crystal  symmetry  case  functional  volume [Å³/atom]
CoPd2NiSi4  Pm  -  DFT-PBEsol  13
Ta7Cu6  R-3m  -  DFT-PBEsol  15
HfZrSe2Te2  C2/m  -  r²SCAN+D3(BJ)  29
3R-NbS2  R3m  +2% uniaxial strain along [11-20]  DFT (LDA)  18